According to LAK with a full core hole on r2SCAN geometries, an O atom (of a hydroxyl; neighbours Ga at 1.94 Å (which has 5 O), In at 2.31 Å (6 O); H at 0.968 Å; 0.97 Å from the defect) at interstitial H (charge +1; as a hydroxyl; nearest metals Ga at 2.4 Å, Ga at 2.6 Å, In at 2.8 Å, In at 3.1 Å and Zn at 3.3 Å) in low-density amorphous InGaZnO4 (5.24 g/cm³) (smeared by 1 eV, energy axis anchored to the peak position measured for ZnO) (remark: not checked against measurements; a learned potential made the glass; includes a lasting rearrangement of the glass) has an O K-edge absorption cross section at the 1st of 4 peaks of 1.29 Mb, an oxygen K-edge photoabsorption cross section at peak 2 of 4 of 0.91 Mb, an absolute height of the 3rd of 4 oxygen K-edge absorption peaks of 0.83 Mb and an O K-edge XAS peak cross-section (peak 4 of 4) of 0.39 Mb.